First-principles data

NaGaSbH [P3m1]
functional: RPA@r²SCAN
E_form: -0.30 eV per atom

Nb2S5 [P21/m, monoclinic]
functional: r²SCAN+D3(BJ)
E_form: -0.94 eV per atom

Bi2In2Pb [C2/m, monoclinic]
functional: HSE
remark: doubtful
E_form: 0.03 eV per atom

Mo2Si4TaV [Pmm2, orthorhombic]
functional: r²SCAN
E_form: -0.22 eV per atom

O7Pb2Sb2 [C2/m, monoclinic]
functional: DFT-LDA
E_form: -1.50 eV per atom

Ge3NbTi2 [P-6m2, hexagonal]
functional: HSE
remark: doubtful: it includes the strain energy of another functional's geometry
E_form: -0.41 eV per atom

Al2AsBi3In2 [Pmm2, orthorhombic]
functional: SevenNet-l3i5 (machine-learned potential)
E_form: -0.03 eV per atom

ordered Ta0.25Nb0.75 [Cmcm, orthorhombic]
functional: MACE-MPA-0 (machine-learned potential)
E_form: 0.00 eV per atom

OY4 [Pm-3m, cubic]
functional: BEEF-vdW
E_form: -1.11 eV per atom

InZr7 [Fm-3m, cubic]
functional: GGA-PBEsol
E_form: -0.08 eV per atom

Cd2O6SrTe [R-3, rhombohedral]
functional: MACE-MPA-0+D3(BJ) (machine-learned potential)
E_form: -1.72 eV per atom

CsLiS [P63/mmc, hexagonal]
functional: DFT-LDA
E_form: -1.27 eV per atom

SrHgF4 [P4/nmm], 2 + 2 superlattice
functional: DFT-LDA
remark: doubtful: it includes the strain energy of another functional's geometry
E_form: -2.90 eV per atom

HfPtS3Te [P3m1, trigonal]
functional: GGA-PBEsol
remark: doubtful: it includes the strain energy of another functional's geometry
E_form: -0.85 eV per atom

Ag2CdSe3SiTe [Cm, monoclinic]
functional: r²SCAN-L
E_form: -0.34 eV per atom

CH2As4 [Pm, monoclinic]
functional: rVV10
E_form: 0.33 eV per atom